First-principles data

the La4YGa5 (110) surface (space group P4/mmm) (10.3 Å thin film) was studied in DFT-PBEsol, where its work function equals 2.93 eV. Within r²SCAN+rVV10, the Co3Si (100) surface (space group Pmmn) (5.9 Å thin film) is found to have a work function of 4.96 eV. A (010) film of V3W3Cr2 (about 8 Å thick ({110} on the underlying tetragonal axes), with Ta for the outermost V) was studied in DFT (r2SCAN), where its work function equals 4.87 eV. Within DFT-PBEsol, the (001) surface of Ti3Cu2Al4 (space group C2/m) (20.3 Å film) is found to have a work function of 4.24 eV. Within DFT (r2SCAN), the PbTe3 (100) surface (space group P4/nmm) (6.7 Å thin film) is found to have a work function of 4.79 eV. Within DFT-PBEsol, the Pd3Au3Cu2 (100) surface (space group Immm) (9.8 Å thin film) is found to have a work function of 5.21 eV. Within DFT (r2SCAN), the SrRuRhSi2 (100) surface (space group I-4m2) (8.3 Å thin film) is found to have a work function of 3.92 eV. Within r²SCAN+SOC, the (0001) surface of Pt7Ag2 (space group P-31m) (13.8 Å film) is found to have a work function of 5.72 eV. A (010) surface slab of TiRh2 (thickness: approx. 8 Å) was studied in DFT-PBEsol, where its work function equals 4.55 eV. Within r²SCAN+rVV10, the Ta2MoO6 (001) surface (space group P4_2/mnm) (4.3 Å thin film) is found to have a work function of 3.38 eV. Within DFT-PBEsol, the (100) surface of Pd3Te2 (space group Cmcm) (5.8 Å film) is found to have a work function of 4.62 eV. Within DFT-PBEsol, the (110) surface of ScZrZn2 (space group Fm-3m) (7.0 Å film) is found to have a work function of 4.05 eV. Within vdW-DF2, the (10-11) surface of Ti2N (space group P-31m) (9.7 Å film) is found to have a work function of 3.49 eV. the Ag9Cu (110) surface (space group C2/m) (11.2 Å thin film) was studied in r²SCAN+D3(BJ)-ATM, where its work function equals 4.14 eV. The (001) surface of Fe2Pd8Al (space group C2/m) (5.8 Å film) was studied in DFT-PBEsol, where its work function equals 4.62 eV. Within SOGGA, the WTi2VC4 (11-20) surface (space group R3m) (6.0 Å thin film) is found to have a work function of 4.07 eV. Within hybrid DFT (HSE06), the (010) surface of CoAsS (space group Pmn21) (13.6 Å film) is found to have a work function of 4.67 eV. the FeCoNi3 (100) surface (space group I4mm) (6.1 Å thin film) was studied in hybrid DFT (HSE06), where its work function equals 4.03 eV. Within DFT-PBEsol, the V4ZnGeC2 (11-20) surface (space group P-6m2) (7.3 Å thin film) is found to have a work function of 3.99 eV. the NiAs-type AlP (11-20) surface (space group P6_3/mmc) (8.9 Å thin film) was studied in DFT (r2SCAN), where its work function equals 5.57 eV. Within DFT (r2SCAN), the (10-10) surface of Mn2Ge (space group P-62m) (22.3 Å film) is found to have a work function of 4.16 eV. Within r²SCAN+SOC, the CaLa4N4 (100) surface (space group I4/m) (8.2 Å thin film) is found to have a work function of 1.94 eV. Within DFT-PBEsol, the (100) surface of Co2Pt5Ni3 (space group C2/m) (16.3 Å film) is found to have a work function of 4.94 eV. A (100) surface slab of CaFeC (~12 Å thick, indexed on the ordered crystal's axes, outermost Ca replaced by Sr) was studied in DFT-PBEsol, where its work function equals 2.98 eV. Within DFT (r2SCAN), the EuCrO4 (110) surface (space group I4_1/amd) (7.7 Å thin film) is found to have a work function of 4.81 eV. Within hybrid DFT (HSE06), a (10-10) surface slab of Mg2Eu (≈11 Å thick, Eu → Sr substitution at the outermost Eu sites) is found to have a work function of 2.82 eV. Within HISS, the La5YAg4 (101) surface (space group P4/mmm) (11.0 Å thin film) is found to have a work function of 3.30 eV. Within rev-vdW-DF2, a two-dimensional crystal of RhMnSe4 (space group P2/m) (thickness of 2 layers) (remark: doubtful: this method may have relaxed the cell to another structure than the given one) is found to have a work function of 5.40 eV. the Au2Sn3 (11-20) surface (space group R-3c) (10.9 Å thin film) was studied in AM05, where its work function equals 4.06 eV. Within DFT-PBEsol, the (110) surface of MgCdSSe (space group P4/mmm) (16.3 Å film) is found to have a work function of 4.93 eV. the AlB2-type ZrB2 (10-11) surface (8.6 Å thin film) was studied in hybrid DFT (HSE06), where its work function equals 4.22 eV. In experiments on ZrB2 (P6/mmm), the work function is 3.7 eV (probably effective work function, thermionic emission). A (010) film of TiRu3Al2 (about 13 Å thick ({110} on the underlying cubic axes)) was studied in DFT (LDA), where its work function equals 4.93 eV.